Simulation summary

In2O3 in the amorphous state, reaction In-O + H2 → In-H + H-O of one molecule with one In-O bond, at one 2.23 Å bond picked as typical, with the attacked In bonded to 6 O, and the leaving O to 4 In at angles of 101°, 103° and 114° to the bond, in the product / r2SCAN+rVV10 (remark: a learned potential made the glass; other bonds change too; reducing the cations instead may be far more favourable) / In···O separation of the attacked centre and the leaving atom 3.50 Å / distance between the attacked In and the attacking H of the molecule 1.80 Å / distance d(H–H) between the molecule's attacking atom and the atom being transferred 1.21 Å / d(O_leaving–H_transferred) 1.01 Å
InGaZnO4 in the amorphous state, reaction In-O + NH3 → In-NH2 + H-O of one molecule with one In-O bond, at one 2.27 Å bond picked for a low product, with the attacked In bonded to 5 O, and the leaving O to 1 Ga, 2 Zn and 1 In at angles of 90°, 95° and 118° to the bond, with the molecule beside it, before it reacts / r2SCAN+rVV10 (remark: a learned potential made the glass; other bonds change too) / In···O separation of the attacked centre and the leaving atom 2.26 Å / distance between the attacked In and the N of the molecule 3.18 Å / N–H distance (N from the molecule, H the transferred atom) 1.04 Å / d(O_leaving–H_transferred) 4.02 Å